Calculated properties

When K5CuP2 (space group R-3m) is calculated with PET-OMat-S (machine-learned potential), the lowest optical phonon frequency at Γ (imaginary shown as negative) is 56.64 cm⁻¹.

When MgCd2HgTe4 (space group P3m1) is calculated with PET-OMat-S (machine-learned potential), the lowest optical phonon frequency at Γ (imaginary shown as negative) is 20.41 cm⁻¹.